Calculations on a neutral O vacancy (V_O) in cubic Li3BaNb4O12 (Im-3) (40-atom cell, μi = μi(pure element)) with r²SCAN yield an E_f of 6.36 eV.
Calculations on a neutral S vacancy (V_S) (next to 1 Hg and 3 Zn) in tetragonal HgZn4S5 (I-4) (30-atom cell, μi = μi(pure element)) with r²SCAN yield an E_f of 2.40 eV.
Calculations on a neutral Te-on-Mo antisite (Te_Mo) in rhombohedral WMoS3Te (R3m) (54-atom cell, μi = μi(pure element)) with rVV10 yield an E_f of 4.86 eV.
With PET-OMat-S (machine-learned potential), we obtain for a neutral P vacancy (V_P) (site 2 of 2) in orthorhombic Al4NP2As (Pmm2) (32-atom cell, μi = μi(pure element)) an E_f of 3.17 eV.
Calculations on a neutral Al-on-Mg antisite (Al_Mg) (next to 1 Al, 3 Mg and 12 Zn) in monoclinic Mg3Zn8Al (Cm) (36-atom cell, μi = μi(pure element)) with rev-vdW-DF2 (remark: doubtful: it includes the strain energy of another functional's geometry) yield an E_f of 0.66 eV.
With PET-OMAD-S (machine-learned potential), we obtain for a neutral In-on-Ag antisite (In_Ag) in orthorhombic AgCuIn4 (Cccm) (36-atom cell, μi = μi(pure element)) an E_f of 0.51 eV.
Calculations on a neutral O vacancy (V_O) (next to 2 Ga) in monoclinic BiGaO3 (P21/c) (40-atom cell, μi = μi(pure element)) with r2SCAN+D4 (remark: doubtful: it includes the strain energy of another functional's geometry) yield an E_f of 4.49 eV.
With GGA-PBEsol, we obtain for a neutral Zr-on-Al antisite (Zr_Al) (site 2 of 2) in tetragonal Hf12ZrAl3 (P4/mmm) (32-atom cell, μi = μi(pure element)) an E_f of 1.64 eV.
Calculations on a neutral Ta vacancy (V_Ta) (next to 4 S and 2 Se) in orthorhombic Ta3MoS6Se2 (Imm2) (24-atom cell, μi = μi(pure element)) with SOGGA (remark: doubtful: it includes the strain energy of another functional's geometry) yield an E_f of 6.22 eV.
Calculations on a neutral Sr vacancy (V_Sr) in cubic SrYAl4 (F-43m) (24-atom cell, μi = μi(pure element)) with PET-OMAD-S (machine-learned potential) yield an E_f of 1.76 eV.
Calculations on a neutral Hf-on-Zr antisite (Hf_Zr) (site 2 of 2) in trigonal Hf3Zr2SSe9 (P3m1) (45-atom cell, μi = μi(pure element)) with HSE06+D3(BJ) (remark: doubtful: it includes the strain energy of another functional's geometry) yield an E_f of 0.04 eV.
Calculations on a neutral Ta vacancy (V_Ta) in tetragonal TiTaCu2Ge4 (P4mm) (32-atom cell, μi = μi(pure element)) with r2SCAN+D3(BJ)-ATM+SOC yield an E_f of 2.44 eV.